{"formula": "MoF₃(011̄2) surface", "sg": "R3̄c", "xc": "DFT (r2SCAN)", "surface energy [J/m2]": 0.78}
{"formula": "Cu2BeSnTe4", "sg": "I-42m", "case": "(112) surface", "xc": "r2SCAN+rVV10", "surface energy [J/m2]": 0.49}
{"formula": "B₄C(101̄) surface", "sg": "Cm", "xc": "DFT (r2SCAN)", "remark": "may be polar", "surface energy [J/m2]": 3.49}
{"formula": "Hf₂Ga(103) surface", "sg": "I4/mcm", "xc": "DFT (r2SCAN)", "surface energy [J/m2]": 2.17}
{"formula": "CdSb2", "sg": "P-3m1", "case": "(02-21) surface", "xc": "r2SCAN+D4", "surface energy [J/m2]": 0.50}
{"formula": "spinel Lu₂MgSe₄(100) surface", "case": "different surface termination", "xc": "r2SCAN+rVV10", "remark": "may be polar", "surface energy [J/m2]": 0.88}
{"formula": "V3Mo3Si2", "sg": "R32", "case": "(12-32) surface", "xc": "DFT (r2SCAN)", "surface energy [J/m2]": 2.99}
{"formula": "Zn₂InSbO₆(011̄5) surface", "sg": "R3", "xc": "DFT (r2SCAN)", "surface energy [J/m2]": 1.49}